Simulation summary

Formula; Symmetry; Theory; Result
Fe3RuGa12; Amm2; PET-OMat-S+D3(BJ) (machine-learned potential); "shear modulus (Hill average) 66.53 GPa; Young's modulus (Hill average) 167.1 GPa; highest zone-centre vibration of the computed cell 349.2 cm⁻¹; energy of mixing from FeGa3 and RuGa3 in the P42/mnm structure 5.081 meV/atom; Poisson's ratio (Hill average) 0.256; longitudinal speed of sound in a polycrystal 5.332 km/s"
ordered Sc0.625Ga0.375N; Pmmm; PET-OMAD-S (machine-learned potential); "shear modulus (Hill average) 140.0 GPa; Young's modulus (Hill average) 341.6 GPa; Poisson's ratio (Hill average) 0.220; longitudinal speed of sound in a polycrystal 8.540 km/s; transverse speed of sound in a polycrystal 5.117 km/s; elastic Debye temperature 767.4 K"
ordered Ga0.2Al0.8As; Cm; GFN1-xTB (tight binding); "shear modulus (Hill average) 28.28 GPa; Young's modulus (Hill average) 74.05 GPa; Poisson's ratio (Hill average) 0.309; Vickers hardness (empirical estimate) 4.271 GPa; longitudinal speed of sound in a polycrystal 4.970 km/s; transverse speed of sound in a polycrystal 2.613 km/s"
ordered Hf1.5Zr0.5Mo3Cr; R3m; MACE-MPA-0 (machine-learned potential); "shear modulus (Hill average) 65.73 GPa; Young's modulus (Hill average) 175.8 GPa; highest zone-centre vibration of the computed cell 235.0 cm⁻¹; energy of mixing from Hf2Mo3Cr and Zr2Mo3Cr in the R-3m structure 0.605 meV/atom; Poisson's ratio (Hill average) 0.337; longitudinal speed of sound in a polycrystal 5.056 km/s"
LiZrPtIn; F-43m; MACE-MPA-0 (machine-learned potential); "shear modulus (Hill average) 60.56 GPa; Young's modulus (Hill average) 157.0 GPa; elastic constant C11 181.1 GPa; elastic constant C12 102.2 GPa; elastic constant C44 80.71 GPa; Poisson's ratio (Hill average) 0.296"
Ba3HfZr2O9; P-3m1; MACE-MPA-0 (machine-learned potential); "shear modulus (Hill average) 89.07 GPa; Young's modulus (Hill average) 223.7 GPa; elastic constant C11 267.8 GPa; elastic constant C12 91.22 GPa; elastic constant C13 98.92 GPa; elastic constant C33 259.7 GPa"
KLaSe2; P-3m1; PET-OMAD-S (machine-learned potential); "shear modulus (Hill average) 14.28 GPa; Young's modulus (Hill average) 36.81 GPa; elastic constant C11 48.40 GPa; elastic constant C12 23.38 GPa; elastic constant C13 14.74 GPa; elastic constant C33 59.24 GPa"
CaScAg2Pb2; P-3m1; PET-OMat-S (machine-learned potential); "shear modulus (Hill average) 19.95 GPa; Young's modulus (Hill average) 52.36 GPa; elastic constant C11 100.9 GPa; elastic constant C12 43.45 GPa; elastic constant C13 28.81 GPa; elastic constant C33 49.07 GPa"
YNi4Sn; Cmmm; MACE-MPA-0 (machine-learned potential); "shear modulus (Hill average) 60.34 GPa; Young's modulus (Hill average) 156.4 GPa; Poisson's ratio (Hill average) 0.296; longitudinal speed of sound in a polycrystal 5.123 km/s; transverse speed of sound in a polycrystal 2.756 km/s; elastic Debye temperature 368.1 K"
CaPN; P2_1/m; r²SCAN; "shear modulus (Hill average) 45.35 GPa; Young's modulus (Hill average) 114.0 GPa; Poisson's ratio (Hill average) 0.258; longitudinal speed of sound in a polycrystal 7.010 km/s; transverse speed of sound in a polycrystal 4.006 km/s; elastic Debye temperature 518.9 K"
CaAg2Ga3; P6/mmm; PET-OMAD-S (machine-learned potential); "shear modulus (Hill average) 32.98 GPa; Young's modulus (Hill average) 85.25 GPa; elastic constant C11 108.3 GPa; elastic constant C12 41.57 GPa; elastic constant C13 44.02 GPa; elastic constant C33 146.7 GPa"
Pb6SnS7; R-3m; PET-MAD-S 1.6 (machine-learned potential); "shear modulus (Hill average) 27.45 GPa; Young's modulus (Hill average) 70.77 GPa; elastic constant C11 91.15 GPa; elastic constant C12 32.05 GPa; elastic constant C13 44.72 GPa; elastic constant C33 77.99 GPa"